DFT results

crystal, space group, case, functional, result
C₂CuInO₆, "R-3, no. 148", -, HSE, calculated smallest direct gap 2.094 eV
LaRu3Pb2, P6/mmm, at 6 GPa, GGA-PBE, density of states within about 0.2 eV of the Fermi level 1.055 states/eV per atom; spin polarisation near the Fermi level -13.39 %; largest spin moment on one atom 0.231 μB